First-principles data

[PBEsol on HSE06+D3(BJ) geometries] h-BN on monolayer MoS2, mean line of the regular N atoms inside the h-BN in a stack (remark: one small model of the interface): standard deviation over atoms of the initial-state N 1s shift = 0.00 eV
[PBEsol on HSE06 geometries] Al0.25Ga0.75N capped with Si3N4 on its polar surfaces, mean line of the regular N atoms inside the Al0.25Ga0.75N in a stack (remark: one small model of the interface): standard deviation over atoms of the initial-state N 1s shift = 0.23 eV
[PBEsol on r²SCAN geometries] TiN(111)/orthorhombic Hf0.5Zr0.5O2/TiN(111) stack, mean line of the regular N atoms inside the electrode in a stack (remark: one small model of the interface): standard deviation over atoms of the initial-state N 1s shift = 0.02 eV
[PBEsol on HSE06 geometries] GaN capped with SiO2 on its polar surfaces, mean line of the regular N atoms inside the GaN in a stack (remark: one small model of the interface): standard deviation over atoms of the initial-state N 1s shift = 0.08 eV